| formula | space group | system | functional | remark | result |
|---|---|---|---|---|---|
| clean TiN(100) | - | reaction Ru(PhEt)(Et-chd) → Ru(PhEt)* + Et-chd* (Ru(PhEt)(Et-chd) = (1-ethyl-1,4-cyclohexadiene)(ethylbenzene)ruthenium) at a full inhibitor layer of bis(dimethylamino)dimethylsilane (bound by SiMe2(NMe2)2 → SiC4H12N* + C2H6N*; 1.1 per nm²), less one molecule per cell,, 1.78 nm² cell | rev-vdW-DF2//r2SCAN+rVV10 | not checked against measurements | reaction energy with the products still adsorbed, referenced to the separated reactants -1.77 eV |
| Si–N bond-breaking reaction between NH₂O⁻ and a cluster mimicking silicon nitride (Si(NH₂)₃-NHSiH₃) under aqueous conditions | - | 3 further explicit waters, etchant at 1 mol/L, associative path | PBE0-D3(BJ)/SMD//B3LYP-D4 | this method missed its lab check | relative Gibbs energy of the pre-reactive complex (25 °C, separated reactants as zero) 11.4 kJ mol⁻¹; first transition-state free energy referenced to the reactants at infinite separation (silicon–oxygen bond formation, 25 °C) 48.5 kJ mol⁻¹; ΔG of the first intermediate (adduct) vs. separated reactants at 25 °C 29.3 kJ mol⁻¹; G(TS2) − G(separated reactants) for H transfer at 25 °C 56.4 kJ mol⁻¹; Gibbs free energy of the second intermediate (adduct) relative to the separated reactants at 25 °C 61.2 kJ mol⁻¹; ΔG of the product complex vs. separated reactants (25 °C) 7.0 kJ mol⁻¹ |
| hydrogen-passivated Si(110) surface with one H per outermost Si atom | - | C atom (in C5H9O2; bonded to 3 H and C; one of 2 alike) of reacted acetylacetone (enol) (turned into C5H9O2 (with H from the slab, on Si)), coverage 0.80 per nm² | r2SCAN on r2SCAN+rVV10 geometries | other products may be lower | ground-state Bader charge of C -0.04 e; Bader charge of C with the core hole (hole charge included) -1.10 e; change in adsorbate Bader electron population from the ground state to the core-hole state (overestimates electron transfer) 0.12; initial-state C 1s CLS range over like atoms (max − min) 0.15 eV |
| HfO₂ | - | knocked-on oxygen atom, monoclinic baddeleyite structure, axes a < b < c, β = 99°, bonded to 3 Hf, 192-atom cell at 0 K, kicked about 3° off the line of one of its bonds, towards that neighbour, 3° from pointing at a bonded neighbour, 68° from the c axis, on a line that passes 0.1 Å from the Hf atom 2.0 Å ahead | r2SCAN molecular dynamics | - | peak kinetic energy of any non-PKA atom (11.9 eV recoil) 2.4 eV; peak kinetic energy of any non-PKA atom (20.6 eV recoil) 4.8 eV; peak kinetic energy of any non-PKA atom (29.7 eV recoil) 7.3 eV |
| monoclinic Ga₂O₃ | C2/m, monoclinic | β-gallia-type structure, axes b < c < a, β = 104°, in shear on (100) along [001], other stresses relaxed | r2SCAN meta-GGA | - | shortest Ga–O bond length at peak stress among bonds present in the unstrained crystal 1.84 Å; length of the longest original Ga–O bond at the stress maximum 2.21 Å |
| m-ZrO₂ | - | oxygen divacancy, charge +1, spin 1/2, on the O site with 4 Zr at a mean 2.21 Å and the O site with 3 Zr at a mean 2.09 Å, about C1 symmetry | PBEsol on HSE06 geometries | - | sum of O atomic spin populations 0.32 electrons; sum of Zr atomic spin populations 0.68 electrons |
| bridged organosilica glass (SiCOH) with 25% CH₂ and 75% O bridges (simulated as Si₃₂C₁₆O₄₈H₃₂) | - | reaction Si-O + HF → Si-F + H-O of one molecule with one Si-O bond, at one 1.62 Å bond picked as typical, with the attacked Si bonded to 4 O, and the leaving O to 2 Si at an angle of 144° to the bond, at the transition state | r2SCAN+rVV10 | the glass is a bond-switching model | partial-Hessian imaginary frequency (remaining host atoms fixed) 119 1/cm; internuclear distance r between the attacked silicon and the leaving oxygen 1.80 Å; d(Si–F) between the attacked atom and the F from the molecule 1.94 Å; distance of the transferred hydrogen atom from the molecule's fluorine atom 1.34 Å; internuclear distance r from the migrating H to the leaving-group O 1.07 Å |
| gaseous Ir(OMe) | - | name: methoxoiridium | binary-encounter-Bethe (BEB) theory on Hartree-Fock orbitals with an ωB97M-V threshold | not checked against measurements; its ionization threshold is unsure; Hartree-Fock's electronic state may differ from DFT's | Maxwellian electron-impact ionization rate coefficient at T_e = 2 eV 5e-16 m³/s; Maxwellian electron-impact ionization rate coefficient at T_e = 3 eV 3.3e-15 m³/s; Maxwellian electron-impact ionization rate coefficient at T_e = 5 eV 1.8e-14 m³/s; Maxwellian electron-impact ionization rate coefficient at T_e = 10 eV 8.2e-14 m³/s |
| reaction 1/2 [NiCl2]2(g) + 1/3 SiH3CH3(g) → Ni(s) + 1/3 SiCl3CH3(g) + HCl(g) | - | - | ωB97M(2) with measured sublimation enthalpies | the same calculation in ωB97M-V missed its lab check | ΔH_rxn(298 K) -1.24 eV |
| F on the O site of an amorphous HfO₂ film stacked between Pt(111) electrodes | - | 2.7 Å from the electrode's outer plane at interface 1, at a site bonded to 2 Hf + 1 Pt, 9.9×10¹³ per cm² | HSE06 hybrid DFT | one site in one model; run without spin; only its sign was checked against measurements | change in n-type Schottky barrier height, ΔSBH_n (positive with rising EWF) -0.02 eV |
| Nb on Hf's site in a stack of monoclinic HfO₂(001) between Ti₃AlC(001) electrodes | - | 2.2 Å from the electrode's outer plane at interface 1, at a site bonded to 6 O, 7.5×10¹³ per cm² | r2SCAN meta-GGA | one site in one model; far spins add noise; not checked against measurements | formation energy at the electrode's Fermi level (against bcc Nb and hcp Hf) 2.55 eV |
| amorphous Si₃N₄ bearing 4.3 fluorine atoms and 4.3 NH groups per square nanometer | - | Mo(CO)6 adsorbed, 1.16 nm² cell | HSE06-D3(BJ)//r2SCAN+rVV10 | not checked against measurements; one patch of a glass that a learned potential made; the slab has a lower form | molecular E_ads, negative for exothermic adsorption -0.70 eV |
| clean (0001) surface of ruthenium | - | surface Ru atom (bonded to H and 9 Ru, and to Si of the adsorbate; 0.1 Å above the adsorbate-free surface's top heavy atom; one of 2 alike) beside reacted SiH2Cl2 (split into Cl2Si (on Ru) and 2 × H (on Ru)), coverage 0.99 per nm² | PBEsol ΔSCF on r2SCAN+rVV10 geometries | its lab check passed, but had no case like this; other products may be lower | binding energy of the Ru 3d5/2 photoemission line (zero at the Fermi level, calibrated using one measured line) 279.63 eV; ruthenium 3d5/2 core-electron binding energy shift (ΔCEBE) from the same level in the substrate -0.36 eV |
| monoclinic P21/c HfO₂ with 12.5% cation-site Sc doping and 3.12% of O sites vacant for charge compensation | - | stress-free, one quasi-random Hf28Sc4O62 cell | r2SCAN+rVV10 | not checked against measurements | mean optical dielectric constant 4.50 |
| F_O defect in a-In-Ga-Zn-O with a cation ratio of In:Ga:Zn = 5:1:6 | - | mean over sites | r2SCAN meta-GGA | a learned potential made the glass; not checked against measurements | reaction energy for filling the oxygen vacancy with ½F₂ (charge state 0 → +1, Fermi level at the CBM, negative if favorable) -4.68 eV |
| one Hf atom on defect-free freestanding single-layer 1T-HfSe₂ | - | where it lands, in a periodic sheet of 48 atoms | HSE06+rVV10 on r2SCAN+rVV10 geometries | - | absolute HOMO level on the vacuum scale, atom side -5.01 eV; LUMO energy referenced to vacuum at the atom-bearing face -4.40 eV |
| gaseous MoFCl4⁻ | - | triplet, anion of: tetrachlorofluoromolybdenum | r2SCAN-D4//ωB97X-D3(BJ) | the singlet is spin-contaminated, so the true gap is probably about twice this | electronic energy difference (singlet minus triplet) 0.36 eV |
| Si–H bond scission by OH⁻(aq) in the SiGe model cluster Si(GeH₃)(SiH₃)₂–H | - | 3 further explicit waters, etchant at 1 mol/L, associative path | PBE0-D3(BJ)/SMD//B3LYP-D4 | this method missed its lab check; the change with temperature is unreliable | log10 k (Eyring, per bond, k in s⁻¹, 80 °C, 1 M etchant) -0.5 |
| Zn atom dissolved interstitially in amorphous MgAl₂O₄ | - | charge +1, Fermi level at mid-gap, mean over cells' lowest sites | r2SCAN+rVV10 on r2SCAN geometries | not checked against measurements; a learned potential made the glass | E_sol (ref. bulk Zn) 1.40 eV; solution energy relative to a free Zn atom -0.28 eV |
| Mo(110) surface reaction cyclo[C(CCH)CHCHCHCH](ad) → cyclo[C(C)CHCHCHCH](ad) + CH(ad) | - | - | rev-vdW-DF2 | this method missed its lab check | activation energy from the adsorbed reactant 1.11 eV |
| non-crystalline Al₂O₃ carrying 7.2 OH per nm² of surface | - | surface O atom (bonded to H and 2 Al; donating an H bond to O; 2.5 Å below the adsorbate-free surface's top heavy atom) beside intact adsorbed SiH3Cl, coverage 0.90 per nm² | r2SCAN ΔSCF on r2SCAN+rVV10 geometries | its lab check passed, but had no case like this; one small patch, and a learned potential made the glass; the surface is metastable, as it has a lower form; a bond of the surface opens | binding energy E_b of the oxygen 1s level with respect to the vacuum level of the surface without adsorbates (calibrated to one measured line) 537.95 eV; oxygen 1s core-electron binding energy shift (ΔCEBE) from the same level in the substrate 1.91 eV; O 1s CLS in the initial-state approximation, relative to the substrate peak 1.39 eV; final-state contribution to the O 1s core-level shift relative to the substrate peak 0.52 eV |
| bare W(110) | - | Cl atom (bonded to Mo, and to 2 W of the surface) of intact adsorbed MoO2Cl2, coverage 0.88 per nm² | r2SCAN ΔSCF on r2SCAN+rVV10 geometries | not checked against measurements; partly dissociated, with a bond stretched by over 18%; at best metastable, as a reacted form is lower | Cl 2p3/2 binding energy shift relative to Cl bonded to Mo in gas-phase MoO₂Cl₂ (work function of the adsorbate-free surface added) -2.58 eV; Cl 2p3/2 BE shift, initial-state part (adsorbate-free surface WF added, reference: Cl bonded to Mo in gas-phase MoO₂Cl₂) 0.19 eV; Cl 2p3/2 final-state shift (screening part only) vs. Mo-bonded Cl in MoO₂Cl₂(g), after adding the adsorbate-free surface work function -2.77 eV |
| amorphous Ga-Zn mixed oxide with a molar Ga-to-Zn ratio of 2:1 | - | Ga atom (neighbours O at 1.86, 1.88, 1.93 and 1.97 Å; nearest metal Ga at 2.77 Å; 2.04 Å from the defect) at an O vacancy (charge +1; the missing O was bonded to 2 Ga and 2 Zn; nearest metals Ga at 1.8 Å, Ga at 2.0 Å, Zn at 2.5 Å, Zn at 2.5 Å and Zn at 2.8 Å) | r2SCAN meta-GGA | a learned potential made the glass; this form is never the stable one in HSE06 | s-like net spin within the atom's PAW radius 0.036 electrons; p-orbital spin population in the atom's PAW sphere 0.036 electrons; n_d↑ − n_d↓ in the atom's PAW sphere 0.011 electrons |
| vacancy of Se in free-standing monolayer WSSe (Janus 2H) | - | - | HSE06 hybrid DFT | - | most stable charge state for E_F at midgap 0.00 e; maximum stable defect charge q_max 0.00 e; most negative thermodynamically stable charge -1 e |